formula  system  method  remark  switching barrier [meV per 4-atom cell]
single layer Sn2SeTe of SnS type (upper: Sn and Se, lower: Sn and Te)  fixed-lattice homogeneous switching  r²SCAN  not checked against measurements  118.81